DFT results

We ran r²SCAN+rVV10 on C3H8N2O6Zn (P212121) and found that its calculated band gap is 4.76 eV. When RbTa(PO₄)₂ (C2/m, #12) is calculated with HSE06, the calculated band gap is 5.09 eV. When BaInNbO5 (C2/c) is calculated with HSE06, the calculated band gap is 4.07 eV. We ran HSE06 on ordered MoTe₀.₅Se₀.₅S (P3m1, #156) and found that its calculated band gap is 0.00 eV.